1. HfZrAu2 in P4mm, neutral interstitial O, relative to the pure elements, supercell of 32 atoms: MACE-MPA-0 (machine-learned potential) E_f -4.45 eV
2. FeNi6Ga in P4/mmm, neutral Ni vacancy (next to 4 Ga and 8 Ni), 32-atom cell, from the pure elements: DFT (PBEsol) E_f 1.27 eV